According to r²SCAN, BaMn2Sn2 (I4/mmm) (+2.25% shear strain between [100] and [001]) has a density of states within about 0.2 eV of the Fermi level of 0.217 states/eV per atom, a largest spin moment on one atom of 4.256 μB, an energy relative to the unstrained cell of 1.179 meV/atom and a shear stress of 0.653 GPa. According to r²SCAN, hexagonal Sr2FeAuP2 (P-6m2) (remark: not the ground state) has a density of states within about 0.2 eV of the Fermi level of 0.567 states/eV per atom, a spin polarisation near the Fermi level of -62.24 % and a largest spin moment on one atom of 2.961 μB.